Computed values

Formula & Symmetry & Case & Functional & Result \\
\hline
Hf3ZrN3 & R3m & C(N) defect (site 3 of 3), 1 in 12 & BEEF-vdW & average DOS within approximately ±0.4 eV of the Fermi level 0.445 states/eV per atom \\
Ag2V2TiS6(010) & C2/m & 9.9 Å film & PBEsol & surface energy γ 0.47 J/m² \\